DFT results

formula & case & theory & remark & ε(+1/0) − E$_{VBM}$, a-La$_{2}$O$_{3}$ [eV] \\
\hline
an O vacancy near the interface of amorphous La2O3 on amorphous HfO2 & 5.2 Å into the amorphous HfO2 from interface 2, at a site bonded to 3 Hf & r²SCAN & one site in one model; a metastable level in HSE06; the glass itself may hold the carrier; includes a wider rearrangement of the stack; not converged with the cell's size; the same calculation in HSE06 missed its lab check & 2.78 \\
O vacancy next to 2 substitutional N on 2 neighboring O sites, near the interface of amorphous La$_{2}$O$_{3}$ on amorphous SiO$_{2}$ & depth in a-La$_{2}$O$_{3}$ = 1.8 Å, relative to interface 1 & TASK & one site in one model; a metastable level in HSE06; involves a charge at which two N have bonded as N2 or its anion; the defect moves or rebonds away from this site; includes a wider rearrangement of the stack; the same calculation in HSE06 missed its lab check & 1.14 \\